Q: What does DFT-r2SCAN give for an O_{N}-Vac_{B} pair in h-boron nitride (P6₃/mmc) (at the measured lattice, charge -1, C2v symmetry, atom: the defect's O, with 2 B as neighbours)?
A: The largest principal self-force constant with all other atoms frozen is 57.1 eV/Å², the middle eigenvalue of the on-site force-constant matrix with all other atoms held fixed is 28.0 eV/Å² and the minimum principal value of the onsite force-constant tensor Φii (all other atoms clamped) is 4.36 eV/Å².

Task: estimate the DFT-r2SCAN result for a Cl_{S}-Hᵢ pair in 2H-tungsten disulfide (P6₃/mmc) (2H polytype, at the measured lattice, charge -1, Cs symmetry, atom: the defect's H, with 2 W and 1 Cl as neighbours).
Answer: largest principal self-force constant with all other atoms frozen 6.71 eV/Å², middle eigenvalue of the on-site force-constant matrix with all other atoms held fixed 6.63 eV/Å², minimum principal value of the onsite force-constant tensor Φii (all other atoms clamped) 2.72 eV/Å² and decrease in harmonic zero-point energy on replacing hydrogen with deuterium 64 meV

Q: What does DFT-r2SCAN give for an O_{C}-Sc_{Si} pair in 4H-silicon carbide (P6₃mc) (4H polytype, charge -1, Cs symmetry, atom: the defect's O, with 2 Si and 1 Sc as neighbours)?
A: The largest principal self-force constant with all other atoms frozen is 36.6 eV/Å², the middle eigenvalue of the on-site force-constant matrix with all other atoms held fixed is 17.4 eV/Å² and the minimum principal value of the onsite force-constant tensor Φii (all other atoms clamped) is 6.46 eV/Å².

Task: estimate the DFT-r2SCAN result for a B_{Ga}-Hᵢ pair in cubic gallium arsenide (charge -1, C3v symmetry, atom: the defect's H, with 1 B as neighbours).
Answer: largest principal self-force constant with all other atoms frozen 20.6 eV/Å², middle eigenvalue of the on-site force-constant matrix with all other atoms held fixed 3.60 eV/Å², minimum principal value of the onsite force-constant tensor Φii (all other atoms clamped) 3.60 eV/Å² and decrease in harmonic zero-point energy on replacing hydrogen with deuterium 77 meV

Q: What does DFT-r2SCAN give for an Al_{Hf}-N_{O} pair in HZO (Pc) (polar orthorhombic phase, Hf and Zr in alternate (001) planes, charge +3, at a 3-fold site of O, C1 symmetry, atom: the defect's N, with 2 O and 1 Al as neighbours)?
A: The largest principal self-force constant with all other atoms frozen is 46.1 eV/Å², the middle eigenvalue of the on-site force-constant matrix with all other atoms held fixed is 30.0 eV/Å² and the minimum principal value of the onsite force-constant tensor Φii (all other atoms clamped) is 8.82 eV/Å².

Q: What does DFT-r2SCAN give for a Mg_{Zn}-Si_{Zn} pair in wurtzite zinc oxide (P6₃mc) (charge +2, Cs symmetry, atom: the defect's Si, with 4 O as neighbours) (remark: further local modes may be missing)?
A: The largest principal self-force constant with all other atoms frozen is 39.6 eV/Å², the middle eigenvalue of the on-site force-constant matrix with all other atoms held fixed is 39.5 eV/Å² and the minimum principal value of the onsite force-constant tensor Φii (all other atoms clamped) is 38.1 eV/Å².

Q: What does DFT-r2SCAN give for a Vac_{P}-Hᵢ pair in zinc-blende indium phosphide (charge 0, C2v symmetry, atom: the defect's H, with 2 In as neighbours) (remark: the cell may be too small; may depend on the cell's size and k-points)?
A: The largest principal self-force constant with all other atoms frozen is 3.19 eV/Å², the middle eigenvalue of the on-site force-constant matrix with all other atoms held fixed is 1.64 eV/Å², the minimum principal value of the onsite force-constant tensor Φii (all other atoms clamped) is 1.30 eV/Å² and the decrease in harmonic zero-point energy on replacing hydrogen with deuterium is 39 meV.

Q: What does DFT-r2SCAN give for a Nᵢ-Nᵢ pair in wurtzite gallium nitride (P6₃mc) (charge 0, C1 symmetry, atom: one of the defect's two N, with 1 N and 2 Ga as neighbours)?
A: The largest principal self-force constant with all other atoms frozen is 69.9 eV/Å², the middle eigenvalue of the on-site force-constant matrix with all other atoms held fixed is 28.6 eV/Å² and the minimum principal value of the onsite force-constant tensor Φii (all other atoms clamped) is 9.45 eV/Å².

Task: estimate the DFT-r2SCAN result for a B_{Si}-Si_{Hf} pair in tetragonal hafnium silicate (I4₁/amd) (charge -2, Cs symmetry, atom: the defect's B, with 4 O as neighbours).
Answer: largest principal self-force constant with all other atoms frozen 29.6 eV/Å², middle eigenvalue of the on-site force-constant matrix with all other atoms held fixed 27.4 eV/Å² and minimum principal value of the onsite force-constant tensor Φii (all other atoms clamped) 16.6 eV/Å²

Task: estimate the DFT-r2SCAN result for C on Al's site next to Ga on Al's site in α-Al2O3 (R-3c) (charge +2, C1 symmetry, atom: the defect's C, with 3 O as neighbours) (remark: a nearby empty level may soften the modes too much).
Answer: largest principal self-force constant with all other atoms frozen 68.4 eV/Å², middle eigenvalue of the on-site force-constant matrix with all other atoms held fixed 65.3 eV/Å² and minimum principal value of the onsite force-constant tensor Φii (all other atoms clamped) 23.2 eV/Å²

Task: estimate the DFT-r2SCAN result for a Ti_{Hf}-Nᵢ pair in monoclinic hafnium oxide (charge +2, C1 symmetry, atom: the defect's N, with 2 O, 3 Hf and 1 Ti as neighbours).
Answer: largest principal self-force constant with all other atoms frozen 41.8 eV/Å², middle eigenvalue of the on-site force-constant matrix with all other atoms held fixed 30.0 eV/Å² and minimum principal value of the onsite force-constant tensor Φii (all other atoms clamped) 4.59 eV/Å²